[HSE06 hybrid DFT] TlCuMnTe2Se (space group P21/m): theoretical energy band gap = 0.00 eV
[HSE06 hybrid DFT] C16H17BrO4 (space group P21): theoretical energy band gap = 4.41 eV
[HSE06 hybrid DFT] Rb2LiRuF6 (space group Fm-3m): theoretical energy band gap = 2.66 eV
[r2SCAN meta-GGA] Zn4As2Se (space group Cmcm): theoretical energy band gap = 0.69 eV
[r2SCAN meta-GGA] ScHf5N3 (space group C2/m): theoretical energy band gap = 0.00 eV
[r2SCAN+rVV10] Y4SnAsTe2 (space group P2/m): theoretical energy band gap = 0.00 eV
[r2SCAN meta-GGA] Ba2Pd6BP (space group R-3m): theoretical energy band gap = 0.00 eV
[r2SCAN meta-GGA] TbTmAg2O4 (space group P-3m1) (remark: 4f levels left out): theoretical energy band gap = 2.77 eV
[HSE06 hybrid DFT] SrSb2O4 (space group C2/m): theoretical energy band gap = 3.96 eV
[r2SCAN+U] Mg30ZnMnO32 (space group P4/mmm): theoretical energy band gap = 3.37 eV
[HSE06 hybrid DFT] LiCePo2 (space group R-3m): theoretical energy band gap = 1.37 eV
[HSE06 hybrid DFT] AsIF3 (space group Pc): theoretical energy band gap = 0.00 eV
[HSE06 hybrid DFT] C7H3O2N2Cl (space group P-1): theoretical energy band gap = 3.73 eV
[HSE06 hybrid DFT] CeFe2GeO6 (space group C2/m): theoretical energy band gap = 2.02 eV
[r2SCAN meta-GGA] Ba4Sm4Zn3PtO15 (space group P63mc) (remark: 4f levels left out): theoretical energy band gap = 3.00 eV
[HSE06 hybrid DFT] LuSc3(BO3)4 (space group P-1): theoretical energy band gap = 6.30 eV